DFT results

With r²SCAN, we obtain for PmTaO$_4$ [C2/c, No. 15] an electronic permittivity of 4.29, a lowest optical vibration at Γ of 105 cm⁻¹, a highest vibration at Γ, with the longitudinal shift of 832 cm⁻¹ and a mean frequency of the polar vibrations of 173 cm⁻¹.
With r²SCAN, we obtain for Rh3InSnSe2 [R-3m] an energy of formation of -0.49 eV per atom.